Calculated properties

Compound & Symmetry & Case & measured & Theory & Remark & Result \\
\hline
Mg$_{4}$Pb$_{4}$Te$_{3}$SSe$_{4}$ & P1 & - & - & r²SCAN & - & hole mass (harmonic mean over directions) 0.455 m_e \\
Sc3Cu2Hg & P4/mmm & - & - & SG4 & - & formation energy -0.34 eV/atom \\
CuS$_{2}$C$_{2}$O$_{6}$F$_{6}$ & P$\bar{1}$ & -1.5% uniaxial strain along [010], other dimensions held & - & LDA+U & - & largest spin moment on one atom 0.713 μB \\
Mg$_{2}$CdAs$_{2}$O$_{8}$ & P$\bar{1}$ & - & - & MS-B86bl & doubtful & hole mass (harmonic mean over directions) 3.496 m_e \\
Zr$_{2}$TiTaS$_{8}$ & P$\bar{3}$m1 & - & - & MS0 & - & density of states within about 0.4 eV of the Fermi level 0.277 states/eV per atom \\
C$_{2}$H$_{3}$N$_{5}$O$_{2}$ & P2$_{1}$2$_{1}$2$_{1}$ & - & - & r2SCAN+D3(BJ) & doubtful: it includes the strain energy of another functional's geometry & formation energy 0.05 eV/atom \\
orthorhombic BiFeO$_{3}$ & - & at 4 GPa & BiFeO3 (rhombohedral R3c) at ambient pressure: density 8.33 g/cm³ (powder, X-ray density, XRD Rietveld) & r²SCAN & not the ground state & lattice constant a 5.638 Å; lattice constant b 7.763 Å; lattice constant c 5.407 Å; density 8.780 g/cm³; mean distance to the nearest neighbour 2.072 Å; shortest distance from Fe to its first shell of neighbours 2.018 Å \\
RuTi$_{3}$Al$_{4}$ & P4/mmm & - & - & BLYP & doubtful: it includes the strain energy of another functional's geometry & formation energy -0.41 eV/atom \\
Cr$_{2}$NiGe & P4/mmm & - & - & r²SCAN & - & formation energy 0.13 eV/atom \\
Rh$_{3}$Co$_{13}$ & Cmm2 & -2% biaxial strain in the (010) plane & - & GGA-PBEsol & - & volume 10.8 Å³/atom \\
Nb$_{2}$VSi$_{2}$ & P4/mbm & - & - & PET-OMat-S (machine-learned potential) & - & elastic constant C44 135.4 GPa; Poisson's ratio (Hill average) 0.254; longitudinal speed of sound in a polycrystal 7.230 km/s; transverse speed of sound in a polycrystal 4.150 km/s; elastic Debye temperature 554.0 K \\
ordered SnS$_{0.2}$Se$_{0.8}$ & C2/m & - & - & TASK & - & computed band gap 0.00 eV \\